formula; symmetry; system; method; remark; result
InAlPSb; R3m; -; r2SCAN+rVV10; -; electronic DOS in a window of about ±0.4 eV centered on the Fermi energy 0.068 states/eV per atom
C2SiW; P3m1; -; PW91; -; electronic DOS in a window of about ±0.4 eV centered on the Fermi energy 0.383 states/eV per atom
BC5Li; Amm2; v(C)[0] defect (site 1 of 3), periodic cell with 28 atoms; DFT (PBEsol); -; electronic DOS in a window of about ±0.4 eV centered on the Fermi energy 0.096 states/eV per atom
Ag3Au2In2Pd3; Pm; -; DFT (PBEsol); -; electronic DOS in a window of about ±0.4 eV centered on the Fermi energy 0.328 states/eV per atom
Si5C4Ge; Cm; neutral C vacancy (site 2 of 2), 30-atom cell; r2SCAN+SOC; -; electronic DOS in a window of about ±0.4 eV centered on the Fermi energy 0.099 states/eV per atom
NbSi4Ti; F222; Zn(Si) defect (14-fold site), doped with 4.17% zinc; DFT (PBEsol); -; electronic DOS in a window of about ±0.4 eV centered on the Fermi energy 0.282 states/eV per atom
Co3Ni2Si10; P-1; Cu substituting for Ni, 1 in 4; DFT-LDA; -; electronic DOS in a window of about ±0.4 eV centered on the Fermi energy 0.185 states/eV per atom
ZnAg3; P63/mmc; neutral C interstitial, 24-atom cell; DFT (PBEsol); doubtful; electronic DOS in a window of about ±0.4 eV centered on the Fermi energy 0.273 states/eV per atom
NbS8W3; Pmm2; v(S)[0] defect (site 1 of 4), periodic cell with 24 atoms; PBE+D3(BJ); doubtful; electronic DOS in a window of about ±0.4 eV centered on the Fermi energy 0.271 states/eV per atom
HfMo2Nb2C5; Imm2; -; PW91; -; electronic DOS in a window of about ±0.4 eV centered on the Fermi energy 0.460 states/eV per atom
MgAuGa; P-62m; -; DFT (PBEsol); -; electronic DOS in a window of about ±0.4 eV centered on the Fermi energy 0.292 states/eV per atom
Pd2SeTe; P-6m2; -; DFT (PBEsol); -; "electronic DOS in a window of about ±0.4 eV centered on the Fermi energy 0.529 states/eV per atom; PdSe–PdTe mixing energy (P63/mmc endmembers as reference) 11.27 meV/atom"